PBEsol run on TiCoPtGa (I-4m2), at 4 gigapascals (remark: without LO-TO splitting) finished: highest Γ-point phonon frequency = 296 1/cm
PBEsol+D3 run on BaSrAgBi (F-43m) finished: lowest zone-center optical phonon frequency (negative if imaginary) = 63.83 1/cm
PBEsol+SOC run on K2Na2SeTe (P4mm) finished: enthalpy of formation = -1.02 eV atom⁻¹
r2SCAN run on GeSi4C4Sn (I-4), uniaxial [001] strain of +1.5%, laterally clamped finished: strain energy = 2.702 meV atom⁻¹, axial stress under uniaxial loading (tensile positive) = 4.377 GPa
LDA run on Mg2SbH (P4/nmm) finished: average volume per atom = 17.1 A^3/atom
PBEsol run on NiCuTe (F-43m), -1% equibiaxial strain in (001) finished: average volume per atom = 16.0 A^3/atom
HSE06 run on GaAlIn2SbAs3 (Pmm2) finished: computed energy band gap = 0.83 eV
r2SCAN run on BaMgPt2Si (I-4m2) finished: electron-phonon resistivity at 300 K = 37.9 μΩ cm
r2SCAN run on YAgSn2S4 (P2/m) (remark: without LO-TO splitting) finished: highest Γ-point phonon frequency = 281 1/cm
PBEsol run on YAuO2 (R-3m) finished: conduction-band effective mass = 0.38 m₀
r2SCAN run on CaTe (calcium monotelluride) (P63/mmc), ε_[1-100] = +0.5%, uniaxial finished: computed lowest direct bandgap = 2.373 eV
PBEsol run on KRbAg2O4 (Amm2), at 2.5 GPa finished: average volume per atom = 17.8 A^3/atom
PET-OMat-S (machine-learned potential) run on A15 wolfram, -1.5% equibiaxial strain in (001) finished: strain energy = 15.71 meV atom⁻¹, mean biaxial stress (tension positive) = -10.46 GPa
PBEsol run on CaB2C2 (I4/mcm) finished: average volume per atom = 10.3 A^3/atom
r2SCAN run on Mo6RhAl (Pm-3) finished: electron-phonon interaction constant lambda = 0.864, electron mean free path at 300 K = 1.803 nm
PBEsol run on Zn2InN (R-3m) finished: enthalpy of formation = 0.17 eV atom⁻¹
r2SCAN run on ScIrSn (F-43m) finished: average volume per atom = 21.2 A^3/atom
HSE06 run on GaAl3Sb3As (Pmm2) finished: computed lowest direct bandgap = 1.237 eV
HSE06 run on SrYAuSe3 (Cmcm) finished: crystal density = 6.631 g cm⁻³, average distance from each atom to its closest neighbor = 2.737 Å, unit-cell parameter a = 4.141 Å, unit-cell edge length b = 13.80 Å, cell length c = 10.70 Å, average distance between Au and its 4 nearest neighbours = 2.620 Å
PBEsol run on Ag2CdSiSeTe3 (Cm), -1.2% equibiaxial strain in (100) (remark: without LO-TO splitting) finished: highest Γ-point phonon frequency = 375 1/cm
HSE06 run on FePtPdNi5 (P4/mmm) finished: net spin moment = 1.07 μ_B/atom
MVS run on CuCd2GaS4 (I-4), cell parameters taken from CuHg2GaS4 finished: computed energy band gap = 1.41 eV
r2SCAN+D3(BJ) run on BaPtSO6 (P312) finished: enthalpy of formation = -1.46 eV atom⁻¹
r2SCAN+D3(BJ) run on Hf2PTe2 (R-3m), cell parameters taken from Hf2PSe2 finished: average distance from each atom to its closest neighbor = 2.659 Å, avg. NN distance at the Te site (3 neighbors) = 2.820 Å
PBEsol run on NaPbSeCl (R3m) finished: conduction-band effective mass = 0.33 m₀
HSE06 run on TaNbAsP (Pmm2) finished: enthalpy of formation = -0.97 eV atom⁻¹
HISS run on Hf2ZrGa3 (Cmmm), +1.5% equibiaxial strain in (001) finished: density of states within about 0.2 eV of the Fermi energy = 0.510 states/eV per atom, strain energy = 5.609 meV atom⁻¹, mean biaxial stress (tension positive) = 3.018 GPa
r2SCAN run on YAl3O6 (R3), uniaxial [0001] strain of +2.25%, laterally clamped finished: strain energy = 4.912 meV atom⁻¹, axial stress under uniaxial loading (tensile positive) = 7.146 GPa
DD-r2SCANH run on TiSiC2 (P3m1), at 12 gigapascals finished: computed energy band gap = 1.50 eV
SCAN+rVV10 run on Sn2SeS3 (R-3m) finished: alloy formation enthalpy from the R-3m parent compounds SnSe2 and SnS2 = 4.650 meV atom⁻¹
PBEsol run on CdSnO2 (I-42d) finished: density of states within about 0.2 eV of the Fermi energy = 0.187 states/eV per atom
OFR2 run on WPd2 (Immm) finished: average volume per atom = 14.7 A^3/atom